anatase TiO2 (I41/amd, #141), -3% biaxial strain in the (110) plane, other dimensions held / GFN1-xTB (tight binding) (remark: doubtful) / harmonic mean of the directional hole effective masses: 1.396 m_e [observed: unstrained TiO2 (anatase, I41/amd): hole mass 0.8 m_e]